At the PBEsol level, HgCdPBr (No. 25) (uniaxial [010] strain of +1.5%) shows a unit cell dimension a of 4.436 angstrom, a b lattice parameter of 4.521 angstrom, a cell length c of 5.840 angstrom, a ρ of 6.008 g cm⁻³, a ⟨d_NN⟩ of 2.542 angstrom and a shortest Br nearest-neighbour distance of 2.792 angstrom. At the r2SCAN level, TiZr2HfSi4 (No. 25) shows a unit cell dimension a of 3.770 angstrom, a b lattice parameter of 7.574 angstrom, a cell length c of 4.831 angstrom, a ρ of 6.273 g cm⁻³, a ⟨d_NN⟩ of 2.666 angstrom and a shortest Hf nearest-neighbour distance of 2.761 angstrom. At the rev-vdW-DF2 level, PbSi4C2Ge3 (No. 160) (under biaxial strain of +1.2% in the (0001) plane) shows a unit cell dimension a of 3.347 angstrom, a cell length c of 55.38 angstrom, a ρ of 5.206 g cm⁻³, a ⟨d_NN⟩ of 2.175 angstrom, a shortest Pb nearest-neighbour distance of 2.552 angstrom and a maximum distance from Pb to its first-shell neighbors of 2.552 angstrom. According to PBEsol, Sn3SiGe4 (Cm) (-2.25% uniaxial strain along [010]) has a unit cell dimension a of 14.17 angstrom, a b lattice parameter of 4.111 angstrom, a cell length c of 7.381 angstrom, a ρ of 5.286 g cm⁻³, a ⟨d_NN⟩ of 2.521 angstrom and a shortest Ge nearest-neighbour distance of 2.473 angstrom.